amorphous HfO₂ film on amorphous SiO₂, Si atom (bonded to 4 O at 1.58 to 1.64 Å; 5.3 Å into the amorphous SiO2 from the interface) in a stack; r2SCAN ΔSCF on HSE06 geometries (remark: atoms' shifts narrowly missed their lab check; one small model of the interface; the frozen core made Si's shifts 12% too large in test molecules); core-level Si 2p binding-energy shift (relative to the mean line inside the amorphous SiO2): 0.00 eV
SiO₂-covered Si(110), O atom (bonded to 2 Si at 1.64 to 1.67 Å with an angle of 120°; 1.5 Å from the defect's centre; 0.2 Å into the Si from the interface) at a Si vacancy (charge -1; spin moment 1 μB; 1.0 Å into the Si from the interface) in a stack; PBEsol ΔSCF on HSE06 geometries (remark: atoms' shifts narrowly missed their lab check; one small model of the interface); initial-state part of the O 1s shift (relative to the same atom without the defect): -0.15 eV; final-state (screening) part of the O 1s shift (relative to the same atom without the defect): -0.09 eV
the reaction HCHO* → HCO* + H* on Al-terminated Al3Ta(110); rev-vdW-DF2; C-H distance in the transition state (breaking bond): 1.85 Å; magnitude of the transition state's imaginary frequency (rigid slab): 163 cm-1; net Bader charge on the adsorbate in the transition state: -1.49 e; zero-point correction to the forward barrier: -0.18 eV
the gas-phase dissociation CoMe(CO)2⁺ → Co(CO)2 + CH3⁺; ωB97M-V//ωB97X-D3(BJ) (remark: not checked against measurements; the double hybrid and the other functionals disagree; a ground state's spin is unsure); dissociation energy at 0 K: 4.18 eV
methylated amorphous SiO2 (a model of SiOCH), with 2.8 Si-CH3 and 1.4 OH per nm², reaction Ru(tmm)(CO)3 → Ru(tmm)(CO)2* + CO (Ru(tmm)(CO)3 = tricarbonyl(trimethylenemethane)ruthenium) at a full inhibitor layer of butanoic acid (bound by nPrCOOH + OH* → C4H7O2* + H2O; 0.7 per nm²), 1.45 nm² cell, gas at 10 Pa; transition-state theory on ωB97M-V//r2SCAN+rVV10 (remark: not checked against measurements; an unconfirmed saddle; one patch of a glass that a learned potential made; the slab may have a lower form; with estimated vibrations); Arrhenius activation energy of the reaction from the adsorbed state (250 °C): 1.55 eV; log10 of the rate constant of the reaction from the adsorbed state in s⁻¹ (250 °C): -1.9; log10 of the reverse rate constant in s⁻¹ (250 °C): 8.1; log10 of the reaction probability per collision (250 °C): -14.8
clean TiSi₂(001) with the C54 structure, tricarbonyl(2,3-dimethylbutadiene)ruthenium adsorbed, supercell area of 1.57 nm²; rev-vdW-DF2//r2SCAN+rVV10 (remark: not checked against measurements; the slab has a lower form); molecular adsorption energy (negative if bound): -2.90 eV
Mo3 Si1 (Pm3̄n), free-standing 0.43 nm thick (100) film, 3-atomic-layer film, mixed Mo–Si termination at each surface; RPBE on rescaled r2SCAN geometries; largest atomic magnetic moment: 0.20 μB; lowest atomic magnetic moment (negative if opposed to the largest): -0.04 μB; net sum of the atomic magnetic moments (per 7-atom cell): 0.74 μB
O vacancy near the amorphous Al₂O₃/β-Ga₂O₃(2̄01) interface, layer: amorphous Al₂O₃, distance from interface 2: 1.0 Å, bonded atoms: 3 Al; HISS (remark: one site in one model; a lower structure may be missing; the same calculation in HSE06 missed its lab check); effective correlation energy U (charge +1): -1.24 eV
(101̄0) surface of fluorinated wurtzite-type ZnO, 11.9 F atoms/nm², ligand transfer F* + HCOOH → HCOO* + HF, which hands HCOO to a top Zn atom (originally bonded to 4 F and 1 O), cell area 1.34 nm²; transition-state theory on RPBE//r2SCAN+rVV10 (remark: r2SCAN+rVV10 missed its lab check on barriers; a lower path may exist; the products lie above the transition state; the surface is metastable, as it has a lower form); log10 of the rate of crossing the barrier in s⁻¹ (from the gas at 1 Torr, per free site, 250 °C): -4.8; log10 of the rate of crossing the barrier in s⁻¹ (from the gas at 1 Torr, per free site, 350 °C): -4.0
O vacancy near the interface of La-doped HfO2/SiO2 on Si(001), 0.2 Å into the amorphous HfO2 from interface 2, the first interface of SiO2 with HfO2; HISS (remark: one site in one model; shallow levels aren't counted; includes a wider rearrangement of the stack; a lower structure may be missing); stable charge across the gap of Si: 2 e
polar orthorhombic HfO₂ (space group Pca2_1) with 3.12% of the cations replaced by Sc and 3.12% by Nb, zero external stress, one special quasi-random Hf₃₀ScNbO₆₄ cell, domain-wall-free switching with interchange of the spacer and polar layers; r²SCAN (remark: the same calculation in r2SCAN+rVV10 missed its lab check; another path to the same state is lower; real films switch at far lower fields); intrinsic coercive field from the path's steepest slope (forward): 18.4 MV/cm; intrinsic coercive field from the path's steepest slope (backward): 18.9 MV/cm
Si, arsenic interstitial defect, net magnetization 1 μB (q = 0), 0 μB (q = -1); DD-r2SCAN (remark: such values missed their lab check); relaxation energy (charge 0, from the geometry of charge -1): 0.12 eV; relaxation energy (charge -1, from the geometry of charge 0): 0.12 eV
gas-phase dissociative electron attachment e⁻ + FeCpCl(CO) → FeCl(CO) + Cp⁻; B2GP-PLYP-D3(BJ)//ωB97X-D3(BJ) (remark: not checked against measurements; a ground state's spin is unsure; spin-contaminated); thermochemical threshold energy at 0 K: 0.94 eV
surface-hydroxylated m-HfO₂(1̄11) (2.3 OH_t and 2.3 OH_br per nm²), surface Hf atom (bonded to 7 O; 1.8 Å below the adsorbate-free surface's top heavy atom) beside reacted EtCOOH (split into C3H5O2 (on Hf) and H (on O)), adsorbed at an areal density of 0.76/nm²; r2SCAN ΔSCF on r2SCAN+rVV10 geometries (remark: its lab check passed, but had no case like this; other products may be lower; less sure for a transition metal in a compound); core-level Hf 4f7/2 binding-energy shift (relative to the substrate's own line): 0.17 eV; initial-state part of the Hf 4f7/2 shift (relative to the substrate's own line): 0.07 eV; final-state (screening) part of the Hf 4f7/2 shift (relative to the substrate's own line): 0.10 eV
Hg3 Li1 (P6₃/mmc), cell and coordinates from the r²SCAN meta-GGA; LAK; mean Fermi velocity: 11.1 ×10⁵ m/s
amorphous InGaZnO4 of low density (5.53 g/cm³), O atom (bonded to 2 Ga and 1 Zn; 1.83 Å from the defect) at interstitial H (charge -1; as a hydroxyl; nearest metals Ga at 2.4 Å, Zn at 2.5 Å, Zn at 2.5 Å, Zn at 2.9 Å and Ga at 3.1 Å); r²SCAN (remark: not checked against measurements; a learned potential made the glass; it may ionize in a larger cell; metals trap two of the electrons, and in HSE06 such forms are almost never as stable as charge +1; includes a lasting rearrangement of the glass; without the cell's charged background, about 0.2 eV higher per unit of positive charge; with the core hole its sign may differ); initial-state O 1s binding-energy shift (relative to its element's mean in the defect-free film): -0.16 eV; initial-state O 1s binding-energy shift (relative to the same atom without the defect): 0.05 eV